First-principles data

formula & symmetry & case & theory & remark & electron effective mass [m_e] \\
\hline
ordered AlSe0.75S0.25 & Cm, no. 8 & fixed Ga4Se3S cell & r2SCAN+rVV10 & doubtful & 0.43 \\